At the HSE06 ΔSCF on r2SCAN+rVV10 geometries level, a surface Hf atom (bonded to 7 O; 1.5 Å below the adsorbate-free surface's top heavy atom) beside intact adsorbed O3 on hydroxylated (-111) surface of monoclinic HfO2 with 2.3 terminal and 2.3 bridging OH groups per nm² (0.76 nm⁻² coverage) (remark: its lab check passed, but had no case like this; less sure for a transition metal in a compound) shows a core-level Hf 4f7/2 binding-energy shift (relative to the substrate's own line) of 0.35 eV.